DFT results

When recoil-free γ-ray resonance absorption by tin-119 in NbSn2 (space group P6_222, No. 180) is calculated with r2SCAN, the isomeric shift of Sn referred to CaSnO3 or SnO2 is 1.87 mm/s, the nuclear quadrupole splitting of Sn is 0.99 mm/s, the Vzz(Sn) is -11.1 ×10²¹ V/m² and the quadrupole asymmetry parameter for tin is 0.69.
When Ra2SrSc2O6 (space group I4/mmm) is calculated with r2SCAN, the average Ra Bader charge is 1.56 e, the average Sr Bader charge is 1.59 e, the average Sc Bader charge is 1.99 e and the average O Bader charge is -1.45 e.